Calculated properties

According to PBEsol ΔSCF on r2SCAN geometries, B on Ga's site next to interstitial Be in wurtzite GaN (P63mc) (charge +2, atom: Be with 4 N at 1.64 to 1.86 Å, 1 B at 1.89 Å and 3 Ga at 2.30 to 2.46 Å, part of the defect) (remark: such values missed their lab check, which had only other elements) has a Be 1s XPS chemical shift vs. Be on the Ga site (q = -1) of 2.27 eV.

At the RPBE level, Li at the Σ5 (310)/[001] symmetric tilt GB in body-centred cubic Mo (one impurity atom per 0.78 nm²) (remark: only its sign in r2SCAN was checked against measurements) shows a change in Griffith work of interfacial separation per solute atom (Rice-Wang, negative if embrittling), solute at the energetically preferred site on either fracture surface of -1.72 eV.

At the PBEsol ΔSCF on HSE06 geometries level, a Ga atom (bonded to 4 O at 1.79 to 1.88 Å; 3.1 Å from the defect's centre; 0.3 Å into the amorphous InGaZnO4 from the interface) at an O vacancy with added H (charge +3; 2.1 Å into the amorphous InGaZnO4 from the interface) in a stack of a-Al2O3/a-InGaZnO4 stack (remark: atoms' shifts narrowly missed their lab check; one small model of the interface; includes a wider rearrangement of the stack; an unsure alignment; atoms move off their sites; the passivant doesn't stay bonded at the defect) shows a Ga 2p core-level shift (CLS) referenced to the same atom in the defect-free cell of 0.57 eV, an initial-state part of the defect-induced Ga 2p BE shift (same atom, with vs. without the defect) of 0.49 eV and a screening part of the defect-induced Ga 2p core-level shift (same atom, with vs. without the defect) of 0.08 eV.

According to HSE06//r2SCAN+rVV10, the removal of one surface atom as SiCl2(g) on initially bare Si(111), with adatoms and rest atoms (2×2), after adsorbing 11.7 Cl per nm² (1.53 nm² cell) (remark: not checked against measurements; a rebuilt layer, which a real surface needn't reach; an upper bound) has a removal energy at the easiest site found, with any ligands taken from the surface of 0.37 eV.

At the DFT-r2SCAN level, a Ga vacancy near the interface of HfO2 on GaAs(110) (7.1 Å into the GaAs from interface 2, the lower (110) face of GaAs against HfO2, at a site bonded to 4 As) (remark: one site in one model; the defect moves or rebonds away from this site; the same calculation in HSE06 missed its lab check) shows an effective correlation energy U (negative for negative-U behavior), charge state +2 of -0.47 eV, an effective correlation energy U (negative for negative-U behavior), charge state +1 of 0.68 eV, an effective correlation energy U (negative for negative-U behavior), charge state 0 of -0.33 eV and an effective correlation energy U (negative for negative-U behavior), charge state -1 of 0.22 eV.

According to HSE06-D3(BJ)//r2SCAN+rVV10, the reaction O-H* + O-In(OH)2* → (O)2In(OH)* + H2O (condensation; following O-H* + InMe3 → O-InMe2* + CH4 and then O-InMe2* + H2O → O-InMe(OH)* + CH4 and then O-InMe(OH)* + H2O → O-In(OH)2* + CH4; the grafted In is bonded to one O and two OH of the surface) on hydroxylated α-Al2O3(0001) with 15.3 bridging OH per nm² (A_cell = 1.37 nm²) has an E_LUMO − E_vac of the slab after reaction, with any gaseous byproduct removed of -1.63 eV.

According to LDA on r2SCAN+rVV10 geometries, a shorted capacitor of wurtzite AlN (0001) between Ru(0001) electrodes (8 cation planes thick, hcp Ru strained to fit the film, abrupt single-domain model, with 1/3 H added for each outermost cation at its top interface, polarized away from the top interface) (remark: not checked against measurements; sensitive to the k-mesh; sensitive to the k-mesh in the reference capacitor) has a change in electron barrier height at the top interface relative to the stoichiometric interface of 0.04 eV.

According to rev-vdW-DF2 with HSE06 band edges, a manganese-for-germanium substitution (Mn_Ge) in tetragonal GeO2 (atoms exchanged with reservoirs of the pure elements) (remark: not checked against measurements) has a ΔH_f (E_F = E_VBM + E_g/2) of -0.46 eV and a most stable charge state with the Fermi level at midgap of 0.00 e.

At the optB88-vdW//rev-vdW-DF2 level, the reaction ZrCp2Cl* → ZrCpCl* + (Cp)* on Al-terminated D023-ZrAl3(110) (remark: the same calculation in rev-vdW-DF2 missed its lab check; the barrier may be far too high, as the path may not begin at the reactant's lowest pose) shows a reaction barrier measured from the adsorbed reactant of 0.85 eV.

At the r2SCAN+rVV10 level, a surface Zn atom (bonded to 4 O, and to O of the adsorbate; 1.1 Å below the adsorbate-free surface's top heavy atom; one of 2 alike) beside the adsorbed product of the step OH* + EtOH → OEt* + H2O on hydroxylated wurtzite ZnO(0001), with 5.6 bridging OH per nm² (coverage 0.92 per nm²) (remark: the slab has an unscreened polarization field; the product may have lower forms) shows a shortest Zn–O bond of 1.98 Å, a max. Zn-O bond distance of 2.21 Å and a substrate–adsorbate bond distance d(Zn–O) of 2.21 Å.

According to G0W0@ωB97X-D3(BJ)//ωB97X-D3(BJ), gaseous Nb(NtBu)Cl3 (name: (tert-butylimido)trichloroniobium) (remark: not checked against measurements) has a BE of occupied level 7 (levels counted from the highest, degeneracies grouped) of 13.3 eV, a BE of occupied level 8 (levels counted from the highest, degeneracies grouped) of 13.6 eV, a BE of occupied level 9 (levels counted from the highest, degeneracies grouped) of 14.4 eV, a BE of occupied level 10 (levels counted from the highest, degeneracies grouped) of 15.7 eV, a BE of occupied level 11 (levels counted from the highest, degeneracies grouped) of 16.0 eV and a BE of occupied level 12 (levels counted from the highest, degeneracies grouped) of 18.2 eV.

At the r2SCAN on r2SCAN+rVV10 geometries level, reacted GaCl3 (split into Ga (on Si) and 3 × Cl (on Ti)) on bare C54-TiSi2(001) (coverage 0.64 per nm²) (remark: the thin slab distorts; the surface is metastable, as it has a lower form; other products may be lower) shows a work function after adsorption of 4.42 eV.